Computed values

[RPBE-D3//r²SCAN+rVV10] SiMe3Cl adsorbed on α-cristobalite SiO2(101) with 2.4 OSiMe3 and 2.4 OH per nm², coverage 0.61 per nm², intact (remark: not checked against measurements; one of several forms of this termination): binding energy to the surface (negative if bound) = -0.41 eV